Simulation summary

formula  space group  system  method  remark  Bader charge of the B atom (defect charge 0) [e]
Al3InAs4  P-43m  B dopant on an As site (BAs), chemically ordered alloy  r2SCAN meta-GGA  this charge state isn't settled  -1.99